Within r2SCAN, La$_3$Sb$_2$Te (Immm, No. 71) is found to have a ΔE$_f$ of -1.68 eV atom⁻¹. Within r2SCAN+rVV10, Na$_2$CuBe$_3$P$_3$ (P-6m2, No. 187) is found to have a ΔE$_f$ of -0.41 eV atom⁻¹.